DFT results

Within r2SCAN+rVV10, a loss peak (mostly the antisymmetric Si-O stretch of O bonded to two Si) in the infrared difference spectrum (after less before, reacting groups only, field normal to the surface, 20 cm-1 line width) of the step O-SiMe3* + [AlMe2(OiPr)]2 → O-Al2Me3(OiPr)2* + SiMe4 (earlier: SiMe3(NMe2) binds at O-H and loses NMe2 as HNMe2) on SiO2(101) (α-cristobalite, 4.9 single silanols/nm²) (A_cell = 1.6 nm²) (remark: not checked against measurements; the product may have lower forms) is found to have an integrated IR intensity of a single line as high as the loss peak, per cell of 350 km/mol.